MoN2 (P-6m2) was studied in DFT-r2SCAN (remark: without LO-TO splitting), where its top optical phonon equals 1085 cm⁻¹. Within r²SCAN with spin–orbit coupling, holes in Ag2CdSnS4 (Pmn2_1) (remark: The undoped crystal's own electrons and holes change the coefficient by 10 μV/K or more up to 10¹⁹ per cm³ at 900 K, and the second set's often at heavier doping and lower temperature too. Those values hang on the gap, and on giving electrons and holes the same relaxation time. r2SCAN usually makes a gap too narrow. HSE06 gives these bands a gap of 1.41 eV) is found to have a Seebeck coefficient at 600 K (doping 1e+18 per cm³) of 621 μV/K, a Seebeck coefficient at 600 K (doping 1e+19 per cm³) of 427 μV/K, a Seebeck coefficient at 600 K (doping 1e+20 per cm³) of 241 μV/K and a Seebeck coefficient at 600 K (doping 1e+21 per cm³) of 116 μV/K.